Simulation summary

| formula | symmetry | system | theory | remark | result |
|---|---|---|---|---|---|
| HfSnS2Se2 | P-3m1 | - | r2SCAN+D3(BJ) | - | me* 0.47 m_e |
| Co3Si | Cmcm | - | DFT-r2SCAN | - | volume 10.5 Å3/atom |
| AgScSiSe4 | I-4 | - | PET-OMAD-S (machine-learned potential) | - | compression modulus 35 GPa |
| C2H2Cl4 | P21/c | - | HSE06+BSE | - | ground-state direct-exciton binding energy 2.252 eV; lowest bright exciton energy 4.610 eV; refractive index n at 589 nm with electron-hole interaction 1.832 |
| MnN2O2 | P-3m1 | - | r2SCAN+rVV10 | doubtful | mh* (harmonic average over directions) 3.997 m_e |
| WNbZr2N4 | C2/m | - | SevenNet-l3i5 (machine-learned potential) | - | volume 11.5 Å3/atom |
| GaB3N2Sb2 | Pm | - | DFT (LDA) | - | computed VBM–CBM gap 0.00 eV |
| Al4Fe2IrRh | P4/mmm | - | PET-OMat-S (machine-learned potential) | - | E_form -0.67 eV atom⁻¹ |
| IrTi3 | P4/mmm | - | RPA@PBEsol | doubtful: it includes the strain energy of another functional's geometry | E_form -0.51 eV atom⁻¹ |
| Ba3CdO4 | Cmmm | on the lattice of Ba3SrO4 | DFT-HSE06 | doubtful | mh* (harmonic average over directions) 0.948 m_e |
| ZrMo2O8 (zirconium molybdate) | C2/m | -1.6% axial strain in the [001] direction | r2SCAN+D3(BJ) | - | computed Eg (direct) 3.461 eV |
| Cu2CeAg | P63/mmc | - | DFT-PBEsol | - | mass per unit volume 8.660 g/cm3; mean NN distance 2.718 Å; lattice parameter a 4.440 Å; length of lattice vector c 8.424 Å; average nearest-neighbor distance at the 6-coordinate Ag site 2.672 Å |
| FeLaMg2Ba | Imma | C2/m ordered phase | PET-OMat-S (machine-learned potential) | - | volume 28.7 Å3/atom |
| PbBa4O5 | I4/m | - | MACE-MPA-0 (machine-learned potential) | - | volume 21.2 Å3/atom |
| GaLuO3 | Pm-3m | - | DFT-r2SCAN | - | mh* (harmonic average over directions) 0.799 m_e |
| Bi5InSr2 | I4/mmm | starting from orthorhombic Fmmm | r2SCAN+SOC | - | volume 32.2 Å3/atom |